DFT results

monoclinic Au2 La6 N1 Pt1 (P21/c, #14) | r2SCAN | per-atom electron population of the occupied La(5d) states: 2.0 | band center ε_5d − E_F of occupied La states: -1.91 eV | per-atom electron population of the occupied La(4f) states: 0.2 | band center ε_4f − E_F of occupied La states: -2.12 eV | per-atom electron population of the occupied Pt(5d) states: 8.9 | band center ε_5d − E_F of occupied Pt states: -3.86 eV
PtBiAs (P213) | r2SCAN | per-atom electron population of the occupied As(4s) states: 1.7 | band center ε_4s − E_F of occupied As states: -11.12 eV | per-atom electron population of the occupied As(4p) states: 3.5 | band center ε_4p − E_F of occupied As states: -3.50 eV
rhombohedral Cl3 I3 Se1 Tl8 (R-3m, #166) | r2SCAN+rVV10 | per-atom electron population of the occupied Tl(6s) states: 1.9 | VBM-referenced center of mass of the occupied Tl 6s partial DOS: -4.32 eV | per-atom electron population of the occupied Tl(6p) states: 0.9 | per-atom electron population of the occupied Se(4p) states: 4.5 | VBM-referenced center of mass of the occupied Se 4p partial DOS: -1.43 eV | per-atom electron population of the occupied I(5p) states: 5.2
Hf3ZnGa3 (C2/m) | r2SCAN | per-atom electron population of the occupied Hf(5d) states: 3.1 | band center ε_5d − E_F of occupied Hf states: -1.96 eV | per-atom electron population of the occupied Zn(3d) states: 9.9 | band center ε_3d − E_F of occupied Zn states: -7.73 eV | per-atom electron population of the occupied Ga(4s) states: 1.1 | band center ε_4s − E_F of occupied Ga states: -7.09 eV